La3Y2Rh2 (space group C2/m) / r2SCAN / states at the Fermi level per eV per atom of its element (La 5d): 0.92 / states at the Fermi level per eV per atom of its element (La 4f): 0.10 / states at the Fermi level per eV per atom of its element (Y 4d): 0.93 / states at the Fermi level per eV per atom of its element (Rh 4d): 0.19
Mg3InGa (space group P21/m) / r2SCAN / states at the Fermi level per eV per atom of its element (In 5s): 0.10 / states at the Fermi level per eV per atom of its element (In 5p): 0.36 / states at the Fermi level per eV per atom of its element (Ga 4s): 0.096 / states at the Fermi level per eV per atom of its element (Ga 4p): 0.41